* Y₆SbAs₃Se₂ (space group C2/m): r2SCAN+rVV10 occupied As 4s band center relative to the Fermi level -11.35 eV, 4p-projected electron count per As site in the occupied bands 4.0, occupied As 4p band center relative to the Fermi level -3.25 eV, 4p-projected electron count per Se site in the occupied bands 4.7, occupied Se 4p band center relative to the Fermi level -4.73 eV
* Y4Ta2In3C3 (space group C2/c): r²SCAN occupied In 5p band center relative to the Fermi level -2.26 eV, 2p-projected electron count per C site in the occupied bands 3.3, occupied C 2p band center relative to the Fermi level -3.09 eV